Calculated properties

In₆N₄PAs (P3m1, trigonal) was studied in PET-OMAD-S (machine-learned potential), where its frequency of the lowest Γ-point optical mode (negative values denote imaginary frequencies) equals 32.47 1/cm.
Within vdW-DF, RbLuSe₂ (R3̄m, rhombohedral) (on the lattice of RbLaSe2) is found to have a calculated energy gap of 2.18 eV.
Within vdW-DF3-opt2, Ta2Pd (P4/nmm) is found to have a density of states N(E) averaged over approximately E_F ± 0.2 eV of 0.808 states/eV per atom.
RhPdCuAl (F4̄3m, cubic) (at 3 GPa) was studied in PBEsol, where its frequency of the lowest Γ-point optical mode (negative values denote imaginary frequencies) equals 183.7 1/cm.
Within optB88-vdW, RhCuAl3 (I4mm) (on the lattice of AgCuAl3) is found to have a density of states N(E) averaged over approximately E_F ± 0.2 eV of 0.396 states/eV per atom.
Within vdW-DF2, Ta₅Mo₂ (R3̄m, rhombohedral) is found to have a density of states N(E) averaged over approximately E_F ± 0.2 eV of 1.081 states/eV per atom.
Within PBEsol, YAl₂CNO (R3̄m, rhombohedral) (on the lattice of ScAl2CNO) is found to have a frequency of the lowest Γ-point optical mode (negative values denote imaginary frequencies) of 93.25 1/cm.
Within PET-MAD-S 1.6 (machine-learned potential), MgSnPAs (I2₁2₁2₁, orthorhombic) is found to have a frequency of the lowest Γ-point optical mode (negative values denote imaginary frequencies) of 78.22 1/cm, an average lattice thermal conductivity at 300 K of 12.64 W/(m K) and a mean phonon thermal conductivity κ_ph at 300 K, excluding phonon-isotope scattering of 13.08 W/(m K).
Ga₂Al₂PAs₃ (Fmm2, orthorhombic) (+1.5% biaxial strain in the (001) plane) was studied in PET-OMat-S (machine-learned potential), where its energy relative to the unstrained structure equals 3.563 meV atom⁻¹ and its half-trace of the in-plane stress tensor (compression negative) equals 1.604 GPa.
CsCaAs (P4/nmm) was studied in GW (G₀W₀@PBEsol), where its calculated E_g (direct) equals 2.469 eV.
KCuTe (P6₃/mmc, hexagonal) was studied in PBEsol, where its enthalpy of formation equals -0.55 eV per atom.
Within TPSS, SrAg₂Y (Fm3̄m, cubic) (on the lattice of SrMg2Y) is found to have a density of states N(E) averaged over approximately E_F ± 0.2 eV of 0.925 states/eV per atom and an average band velocity magnitude at E_F of 4.699 10⁵ m/s.